Simulation summary

Compound, Symmetry, Case, Theory, Computed energy gap [eV]
MgAl2Se4, P-42m, -, HSE, 3.1
N₄NbTi₂Zr, Pmm2, in the HfZrTi₂N₄ lattice, SCAN, 0.0
ZrHf2SSe5, P3m1, at 1.5 GPa, HSE, 1.0
AlB3N3As, R3m, -, HISS+SOC, 0.0
CNNb₂Ta₂, P3m1, -1% biaxial strain parallel to (0001), r2SCAN+SOC, 0.0
GeSiSn₂, Pmm2, -, mBEEF, 0.0
CsKSb2O4, C2, -, B3PW91, 3.6
Tl2At3, I41/amd, -, HSE, 0.0
AsGaGe, R3̄m, in the GaGeSb lattice, HSE, 0.0
P₆SiSn₂Zn₃, C2, -, HSE, 1.5
AuIrSr₄, P4/mmm, -, HSE, 0.0
HfAgGa2, P4/mmm, -, rSCAN, 0.0